First-principles data

CrNi$_{5}$Zn$_{4}$ [P4/mmm] | DFT-PBEsol | density of states within about 0.2 eV of the Fermi level 0.555 states/eV per atom | shear modulus (Hill average) 80.16 GPa | Young's modulus (Hill average) 210.4 GPa | elastic constant C11 312.0 GPa | elastic constant C12 88.68 GPa | elastic constant C13 162.4 GPa
Mg$_{2}$Pt$_{4}$Pd$_{2}$B, (101) surface slab, ~9 Å thick ({111} of the parent cubic lattice), outermost Mg replaced by Cd | DFT (LDA) (remark: doubtful) | density of states within about 0.2 eV of the Fermi level 0.573 states/eV per atom
MoPtPd, (110) surface slab, film thickness ~11 Å, plane indexed on the ordered lattice | DFT-r2SCAN | density of states within about 0.2 eV of the Fermi level 0.826 states/eV per atom
FeRh$_{2}$Co [I-4m2], (100) facet, slab thickness = 5.5 Å | DFT-PBEsol | density of states within about 0.2 eV of the Fermi level 1.587 states/eV per atom | spin polarisation near the Fermi level -17.37 % | largest spin moment on one atom 3.067 μB
BaCu2Al [Pmmn], (010) surface, 6.9 Å film | DFT-PBEsol (remark: doubtful) | density of states within about 0.2 eV of the Fermi level 0.763 states/eV per atom
Mn$_{2}$VS$_{4}$ [C2/m], (001) facet, slab thickness = 10.4 Å | DFT-PBEsol | density of states within about 0.2 eV of the Fermi level 0.738 states/eV per atom | spin polarisation near the Fermi level -9.78 % | largest spin moment on one atom 2.625 μB
MgScIrNi [F-43m], (110) facet, slab thickness = 11.0 Å | vdW-DF3-opt2 | density of states within about 0.2 eV of the Fermi level 0.507 states/eV per atom
Ti2NbCN2 [I4mm], (110) surface, 6.4 Å film | DFT-HSE06 (remark: doubtful) | density of states within about 0.2 eV of the Fermi level 0.286 states/eV per atom
ordered La$_{2}$Br$_{2.5}$Cl$_{0.5}$ [C2/m], (010) facet, slab thickness = 8.0 Å | DFT-r2SCAN | density of states within about 0.2 eV of the Fermi level 0.795 states/eV per atom
Hf4GeSi [P4/mcc], (101) surface, 10.2 Å film | DFT-PBEsol | density of states within about 0.2 eV of the Fermi level 0.655 states/eV per atom
Pt$_{2}$Al$_{3}$ [P-3m1], (11-20) facet, slab thickness = 6.3 Å | DFT-r2SCAN (remark: doubtful) | density of states within about 0.2 eV of the Fermi level 0.293 states/eV per atom
HfZrBi [I4mm], (110) facet, slab thickness = 10.6 Å | r²SCAN+SOC | density of states within about 0.2 eV of the Fermi level 1.083 states/eV per atom
Ba$_{2}$TaAs$_{3}$ [Cmcm], (100) facet, slab thickness = 12.8 Å | HISS (remark: doubtful) | density of states within about 0.2 eV of the Fermi level 0.254 states/eV per atom
MgHf2Pt4Zn [R-3m], (10-10) surface, 3.9 Å film | HISS | density of states within about 0.2 eV of the Fermi level 0.341 states/eV per atom
LaAuInGa2, (100) film, about 9 Å thick ({100} on the underlying tetragonal axes), with Sn for the outermost Ga | DFT-r2SCAN | density of states within about 0.2 eV of the Fermi level 0.365 states/eV per atom
La$_{2}$ScGe$_{2}$, (100) surface slab, film thickness ~8 Å, plane indexed on the ordered lattice, Lu replacing the outermost La atoms | r²SCAN+SOC | density of states within about 0.2 eV of the Fermi level 0.788 states/eV per atom
TiVAl$_{2}$ [P4/mmm], (110) facet, slab thickness = 9.6 Å | WC | density of states within about 0.2 eV of the Fermi level 0.817 states/eV per atom
LaZrPd$_{2}$Sb$_{2}$ [P-3m1], (10-10) facet, slab thickness = 7.9 Å | HSE12 | density of states within about 0.2 eV of the Fermi level 0.372 states/eV per atom
Pt$_{2}$PdGe$_{4}$ [R-3m], (11-20) facet, slab thickness = 9.9 Å | DFT-r2SCAN | density of states within about 0.2 eV of the Fermi level 0.393 states/eV per atom
YScPt$_{2}$ [Fm-3m], (110) facet, slab thickness = 7.1 Å | optB88-vdW | density of states within about 0.2 eV of the Fermi level 0.675 states/eV per atom
La2Au2Ga [P4/mbm] | TASK | density of states within about 0.2 eV of the Fermi level 0.632 states/eV per atom
Ni$_{3}$In [I4/mmm], (100) facet, slab thickness = 5.7 Å | DFT-PBEsol (remark: doubtful: the average over energy may be far from the value at the Fermi level itself, and can even change the other way) | density of states within about 0.2 eV of the Fermi level 1.542 states/eV per atom
Fe$_{5}$Co$_{3}$Pt$_{2}$ [P4/mmm] | HISS | density of states within about 0.2 eV of the Fermi level 0.214 states/eV per atom | spin polarisation near the Fermi level -11.77 % | largest spin moment on one atom 3.541 μB
ScZrBi, (001) surface slab, film thickness ~8 Å, plane indexed on the ordered lattice, Li replacing the outermost Sc atoms | HSE12s | density of states within about 0.2 eV of the Fermi level 0.741 states/eV per atom
BaSr$_{2}$Ga$_{2}$Si$_{2}$, (010) surface slab, film thickness ~12 Å, plane indexed on the ordered lattice, La replacing the outermost Ba atoms | DFT-HSE06 | density of states within about 0.2 eV of the Fermi level 0.405 states/eV per atom
CaCu2Al2 [P4/nmm], (100) surface, 6.2 Å film | DFT-PBEsol (remark: doubtful) | density of states within about 0.2 eV of the Fermi level 0.524 states/eV per atom
Mg$_{2}$Rh, (110) surface slab, thickness of about 11 Å, with substitution of the outermost Mg by Al | rMS-RPBEl | density of states within about 0.2 eV of the Fermi level 0.588 states/eV per atom
BaGa [I4/mmm], (100) facet, slab thickness = 14.6 Å | DFT-r2SCAN | density of states within about 0.2 eV of the Fermi level 0.954 states/eV per atom
CsSmS$_{2}$ [R-3m] | DFT-PBEsol | density of states within about 0.2 eV of the Fermi level 2.182 states/eV per atom | mean Fermi velocity 0.496 10⁵ m/s | spin polarisation near the Fermi level 100 % | largest spin moment on one atom 5.238 μB
Ag$_{2}$Al [C2/c], (001) facet, slab thickness = 9.2 Å | DFT-HSE06 | density of states within about 0.2 eV of the Fermi level 0.310 states/eV per atom
CaNi$_{3}$Sb$_{2}$ [C2/m], (100) facet, slab thickness = 21.3 Å | DFT-r2SCAN | density of states within about 0.2 eV of the Fermi level 0.666 states/eV per atom
YNiAl$_{3}$ [Pnma], (001) facet, slab thickness = 5.3 Å | DFT-HSE06 | density of states within about 0.2 eV of the Fermi level 0.436 states/eV per atom